* stannite Cu2CdGeSe4 (space group No. 121), Ru at the Cd position, 1 out of 4: PET-MAD-S 1.6 (machine-learned potential) substitution energy 2.5 eV